DFT results

InAlO3 [R3, rhombohedral]
functional: HSEsol
remark: doubtful: it includes the strain energy of another functional's geometry
configurational energy relative to the ordered R32 structure containing 75% unlike pairs: 0.439 meV/atom